LuScSe2O6F2 (Pm) by PBEsol (remark: doubtful: the cell and its end members may not have kept one structure) => ΔE_mix vs. P21/m ScSeO3F and P21/m LuSeO3F 11.63 meV/atom